Simulation summary

the gas-phase reaction [In(NHtBu)3]2 → 2 In(NHtBu)3 by r²SCAN-D4//PBE0-D3(BJ) (remark: not checked against measurements) → dissociation enthalpy ΔH at 298 K 205.5 kJ/mol
gas-phase reaction [CaBr2]2 → 2 CaBr2 by r²SCAN-D4//PBE0-D3(BJ) (remark: not checked against measurements) → dissociation enthalpy ΔH at 298 K 207.6 kJ/mol
the gas-phase reaction [Cd(NH2)2]2 → 2 Cd(NH2)2 by r²SCAN-D4//PBE0-D3(BJ) (remark: not checked against measurements) → dissociation enthalpy ΔH at 298 K 118.3 kJ/mol
gas-phase reaction [Ag(OEt)]2 → 2 Ag(OEt) by r²SCAN-D4//PBE0-D3(BJ) (remark: not checked against measurements) → dissociation enthalpy ΔH at 298 K 170.3 kJ/mol
gas-phase reaction [Mg(NEtMe)2]2 → 2 Mg(NEtMe)2 by PBE0-D3(BJ) (remark: not checked against measurements) → dissociation enthalpy ΔH at 298 K 255.8 kJ/mol, reaction entropy at a temperature of 298 K and a pressure of 1 bar 211 J/(mol K)
the gas-phase reaction [Mo(OMe)4]2 → 2 Mo(OMe)4 by ωB97M(2)//PBE0-D3(BJ) (remark: not checked against measurements; a ground state's spin is unsure) → dissociation enthalpy ΔH at 298 K 172.8 kJ/mol
gas-phase reaction [Zr(OEt)4]2 → 2 Zr(OEt)4 by PBE0-D3(BJ) (remark: not checked against measurements) → dissociation enthalpy ΔH at 298 K 143.6 kJ/mol, reaction entropy at a temperature of 298 K and a pressure of 1 bar 248 J/(mol K)
gas-phase reaction [ZnFCl]2 → 2 ZnFCl by ωB97M(2)//PBE0-D3(BJ) (remark: not checked against measurements) → dissociation enthalpy ΔH at 298 K 132.1 kJ/mol
gas-phase reaction [BCl2(SMe)]2 → 2 BCl2(SMe) by ωB97M-V//PBE0-D3(BJ) (remark: not checked against measurements) → dissociation enthalpy ΔH at 298 K 36.1 kJ/mol, G(products) − G(reactants) at 298 K and 1 bar -26 kJ/mol, G(products) − G(reactants) at 500 K and 1 bar -68 kJ/mol, G(products) − G(reactants) at 700 K and 1 bar -109 kJ/mol
gas-phase reaction [Y(SMe)3]2 → 2 Y(SMe)3 by CCSD(T)//PBE0-D3(BJ) (remark: not checked against measurements) → dissociation enthalpy ΔH at 298 K 314.2 kJ/mol
gas-phase reaction [Cu(OAc)]2 → 2 Cu(OAc) by r²SCAN-D4//PBE0-D3(BJ) (remark: not checked against measurements) → dissociation enthalpy ΔH at 298 K 417.0 kJ/mol
gas-phase reaction [BaI2]2 → 2 BaI2 by r²SCAN-D4//PBE0-D3(BJ) (remark: not checked against measurements) → dissociation enthalpy ΔH at 298 K 204.0 kJ/mol
gas-phase reaction [ZnHEt]2 → 2 ZnHEt by ωB97M(2)//PBE0-D3(BJ) (remark: not checked against measurements) → dissociation enthalpy ΔH at 298 K 45.4 kJ/mol
gas-phase reaction [Cu(NMe2)]2 → 2 Cu(NMe2) by ωB97M(2)//PBE0-D3(BJ) (remark: not checked against measurements) → dissociation enthalpy ΔH at 298 K 271.0 kJ/mol
gas-phase reaction [La(OH)3]2 → 2 La(OH)3 by ωB97M-V//PBE0-D3(BJ) in PySCF (remark: not checked against measurements) → dissociation enthalpy ΔH at 298 K 239.1 kJ/mol
the gas-phase reaction [BH2(NMe2)]2 → 2 BH2(NMe2) by PBE0-D3(BJ) (remark: not checked against measurements) → dissociation enthalpy ΔH at 298 K 86.4 kJ/mol, reaction entropy at a temperature of 298 K and a pressure of 1 bar 199 J/(mol K)
the gas-phase reaction [AlMe2(SMe)]2 → 2 AlMe2(SMe) by ωB97M(2)//PBE0-D3(BJ) (remark: not checked against measurements) → dissociation enthalpy ΔH at 298 K 176.9 kJ/mol
gas-phase reaction [Ge(OtBu)2]2 → 2 Ge(OtBu)2 by PBE0-D3(BJ) (remark: not checked against measurements) → dissociation enthalpy ΔH at 298 K 99.5 kJ/mol, reaction entropy at a temperature of 298 K and a pressure of 1 bar 221 J/(mol K)
gas-phase reaction [GaMe2(NEt2)]2 → 2 GaMe2(NEt2) by PBE0-D3(BJ) (remark: not checked against measurements) → dissociation enthalpy ΔH at 298 K 181.8 kJ/mol, reaction entropy at a temperature of 298 K and a pressure of 1 bar 252 J/(mol K)
gas-phase reaction [Lu(NEt2)3]2 → 2 Lu(NEt2)3 by ωB97M-V//PBE0-D3(BJ) (remark: not checked against measurements) → dissociation enthalpy ΔH at 298 K 251.5 kJ/mol, G(products) − G(reactants) at 298 K and 1 bar 178 kJ/mol, G(products) − G(reactants) at 500 K and 1 bar 128 kJ/mol, G(products) − G(reactants) at 700 K and 1 bar 80 kJ/mol
gas-phase reaction [In(NEt2)]2 → 2 In(NEt2) by CCSD(T)//PBE0-D3(BJ) (remark: not checked against measurements) → dissociation enthalpy ΔH at 298 K 111.3 kJ/mol
gas-phase reaction [Sn(NMe2)2]2 → 2 Sn(NMe2)2 by r²SCAN-D4//PBE0-D3(BJ) (remark: not checked against measurements) → dissociation enthalpy ΔH at 298 K 121.4 kJ/mol
gas-phase reaction Cu4Cl4 → 4 CuCl by optB88-vdW//PBE0-D3(BJ) (remark: not checked against measurements) → ΔH_diss at 298 K 739.8 kJ/mol
gas-phase reaction [MoI5]2 → 2 MoI5 by ωB97M(2)//PBE0-D3(BJ) (remark: not checked against measurements; a ground state's spin is unsure) → dissociation enthalpy ΔH at 298 K 74.0 kJ/mol